Calculated properties

We ran HSE06 on r2SCAN+rVV10 geometries on an unsupported 6-cation-layer ZrO$_{2}$ (100) slab cleaved from the antipolar Pbca phase (indices for (a, b, c) = (10.1, 5.3, 5.1) Å, 1 H$_{2}$O(ads) per 27 Å² on each side) (remark: this method missed its lab check; sensitive to the arrangement of H; the k-mesh can miss a band edge) and found that its ionisation energy (from the bulk band edge, mean of both faces) is 7.82 eV.

We ran r2SCAN+rVV10 on an unsupported 6-cation-layer Hf$_{0.5}$Zr$_{0.5}$O$_{2}$ (100) slab cleaved from the antipolar Pbca phase (layered order with alternate Hf and Zr planes, 10.0 × 5.2 × 5.1 Å reference cell for indices, +3% biaxial lattice strain, no surface passivation) (remark: not checked against measurements; the k-mesh can miss a band edge) and found that its ionisation energy (mean of both faces) is 7.42 eV, its electron affinity (mean of both faces) is 3.51 eV and its theoretical band gap (counting any surface states) is 3.91 eV.

When a free-standing (001) slab of tetragonal (P42/nmc) HfO$_{2}$ with 6 cation layers (clean slab, indexed to a 3.6 × 3.6 × 5.2 Å bulk cell) is calculated with one-shot HSE06 on r2SCAN+rVV10 orbitals and geometries (remark: this method missed its lab check; the k-mesh can miss a band edge), the ionisation energy (from the bulk band edge, mean of both faces) is 9.02 eV.

When a free-standing (101) film of 4 cation layers cut from anatase (I41/amd) TiO2 (2×1 cell, with 4 HF taken up on each face per 39 Å² cell) is calculated with one-shot HSE06 on r2SCAN+rVV10 orbitals and geometries (remark: not checked against measurements; some molecules are loosely bound and turn easily; sensitive to the arrangement of H; the k-mesh can miss a band edge), the ionisation energy (face with the higher vacuum level) is 9.54 eV and the ionisation energy (face with the lower vacuum level) is 9.08 eV.